First-principles data

Formula; Space group; System; Method; Remark; Result
NiNbTe2; Pmna, #53; -; r2SCAN, for the best-conducting or the mean polarisation; above a zero of ε1 at 0.75 eV that is too damped to count; energy ħω_pl of the lowest plasma resonance (highest-conductivity or mean polarisation) 19.34 eV
MoNb8C8; P-31m, #162; wavelength: 633, thickness: 10; DFT (PBEsol); -; "average 400–700 nm optical absorption per particle volume for a small spherical nanoparticle in water 16.9 μm² per μm³; average 700–1350 nm optical absorption per particle volume for a small spherical nanoparticle in water 4.1 μm² per μm³; mean interband contribution to Im ε between 800 and 2500 nm 55.0"
Heusler Zn2AuAg; -; -; DFT (r2SCAN); -; "mass density 11.66 g/cm³; decomposition energy ΔEd (compound minus competing phases) -10 meV per atom; cohesive energy 2.47 eV/atom; DOS at the Fermi level 0.23 per eV per atom"
SnCdRh2; Fm-3m, #225; -; DFT (PBEsol); -; enthalpy of formation -0.36 eV/atom
HfAgTlTe3; P21/m, #11; -; DFT (r2SCAN); without LO-TO splitting; highest optical phonon frequency at Γ 167 cm^-1
ScGa2O6B; P21/m, #11; -; DFT (PBEsol); -; enthalpy of formation -2.48 eV/atom
In2HSe3I; Cm; -; r2SCAN+rVV10; -; calculated energy band gap 1.43 eV
Yb2NiAg2Zn4; Cm; -; PBEsol, at 300 K with vibrations; -; vibrationally corrected PBEsol equilibrium volume at room temperature 17.04 Å³ per atom
Na3Ge2Cl7; P1; -; r2SCAN+rVV10; -; enthalpy of formation -1.52 eV/atom
Cs2GeO3; C2/m; -; r2SCAN+rVV10; -; enthalpy of formation -1.91 eV/atom
AlLiH4; I-4, #82; -; hybrid DFT (HSE06); -; calculated smallest direct band-gap energy Eg,dir 6.97 eV
AuK5As2; P63/mmc, #194; -; r2SCAN+rVV10; -; "mass density 3.36 g/cm³; decomposition energy ΔEd (compound minus competing phases) -15 meV per atom; cohesive energy 2.37 eV/atom"